First-principles data

- YInV2O8 (I-4): HSEsol calculated band gap 3.45 eV